| crystal | case | method | remark | isotropic hyperfine parameter a(⁶⁹Ga) [MHz] | anisotropic part (A∥ − a_iso)/2 of the ⁶⁹Ga hyperfine interaction [MHz] |
|---|---|---|---|---|---|
| hexagonal gallium mononitride | F–In defect pair (F(N)–In(Ga)), charge +1, spin 1/2, about Cs symmetry, nucleus: Ga with 4 N at 1.93 to 1.95 Å, 3.26 Å from the atom with the most spin, mean of 2 alike | PBEsol on HSE06 geometries | this charge is never the stable one; the isotropic part lacks core polarization | 37.3 | 2.13 |